Crystal, Symmetry, Functional, Calculated band gap [eV], measured
K2Ba6CuTa3Nb6O30, P2/m, hybrid DFT (HSE06), 2.36, -
MgGa2SiAs4, I-42m, hybrid DFT (HSE06), 1.53, -
PbO2, Pnma, DFT (r2SCAN), 0.17, "PbO2 (β, P42/mnm): optical gap 1.7 eV"
BaB2O4, R-3, r2SCAN+rVV10, 4.97, "BaB2O4 (β, R3c): band gap 6.43 eV (single crystal, 298 K, direct)"
Ta3Rh2PtAl2Sb, I-4m2, r2SCANh, 1.05, -
Cs3Li2SiSe2, P-42m, r2SCAN+rVV10, 1.67, -
Cu6Cd6Al5GeS18, Pm, HSEsol, 0.71, -
Co16Si7BP8, P1, DFT (r2SCAN), 0.00, -